DFT results

* ScIn3Al2N6 [P3m1], neutral Al-on-In antisite (site 3 of 3), 36-atom cell: B3LYP theoretical widest band gap in the vicinity of the Fermi level 2.442 eV, theoretical energy gap between occupied and unoccupied states 2.442 eV
* alpha-TiCl3 [R-3], sheet, 1 layer: PBE+D3(BJ) workfunction 5.21 eV
* AgBiAsI [P3m1], (11-20) surface, 4.3 Å film: PBE theoretical band gap 1.19 eV
* NbTaV2Se8 [P-1, no. 2]: HSE06 maximum local spin moment 1.958 μB
* (010)-oriented YTaO4 surface [P2_1/c, no. 14], film 7.4 angstroms in thickness: HSE06@PBE electron affinity 3.26 eV
* Mg2H2O3 [P-3m1, no. 164], two-dimensional (2D) nanosheet, 2-layer: r2SCAN electron affinity 0.54 eV
* HfSeTe [P3m1]: PBE+D3(BJ) a-axis lattice constant 3.795 Å, unit-cell parameter c 6.370 Å
* ordered Ge0.5Si0.5O2 [P321, no. 150]: HSE06 theoretical band gap 5.60 eV
* PbCaTi2O6 [Pmm2, no. 25], fluorine incorporated on the oxygen sublattice (F_O) (site 2 of 4), 16.7% F substitution: PBE+U (remark: doubtful: the cell isn't fully relaxed) M_tot per cell 1 μB, maximum local spin moment 0.638 μB
* B1 BaSe, neutral barium monovacancy (V_Ba), calculated in a cell of 32 atoms: PBEsol mean outward relaxation of the nearest neighbours around the defect 0.131 Å, largest displacement of a host atom 0.131 Å
* (111)-oriented La3Mg surface [Pm-3m, no. 221], film 11.6 angstroms in thickness: optB88-vdW (remark: doubtful: it includes the strain energy of another functional's geometry) specific surface energy 0.97 J/m²
* Cd3Zn2S3Se2 [R3m]: PET-OMAD-S (machine-learned potential) mean atomic volume 23.8 Å³/atom
* InAlN2 [Pna21], (100) surface, 11.5 Å film: PBE+D3(BJ) theoretical Eg^dir 1.148 eV [measured: Al0.5In0.5N (alloy, wurtzite, P63mc): optical gap 2.56 eV (film, sputtered on sapphire, degenerate n-type 10^20-10^21 cm-3, Burstein-Moss shifted)]
* SnGe4Si [Imm2], neutral Ge vacancy (site 2 of 4), 30-atom cell: PW91 theoretical energy gap between occupied and unoccupied states 0.000 eV
* Ag2CuSn [P21/m], (100) surface, 14.6 Å film: PBE density of states N(E) averaged over approximately EF ± 0.2 eV 0.284 states/eV per atom
* TaSiC2 [P3m1], under +1.5% of biaxial strain in the (0001) plane (on the ordered crystal's own axes): PBE density of states N(E) averaged over approximately EF ± 0.4 eV 0.245 states/eV per atom